DFT results

SevenNet-0 (machine-learned potential) predicts that tetragonal Sc-Pd-In compound ScPd2In7 (#139) has a wavenumber of the lowest-lying optical phonon at the Brillouin zone centre (negative if imaginary) of 30.69 1/cm.

PBEsol gives tetragonal Ni-Cu-Al compound Ni4CuAl5 (#123) a wavenumber of the lowest-lying optical phonon at the Brillouin zone centre (negative if imaginary) of 96.71 1/cm.

PBEsol predicts that CuHfP2 (P4/nmm) has a wavenumber of the lowest-lying optical phonon at the Brillouin zone centre (negative if imaginary) of 70.40 1/cm.

PET-MAD-S 1.6 (machine-learned potential) gives hexagonal Zr6SiSb2 (#189) a wavenumber of the lowest-lying optical phonon at the Brillouin zone centre (negative if imaginary) of 98.21 1/cm.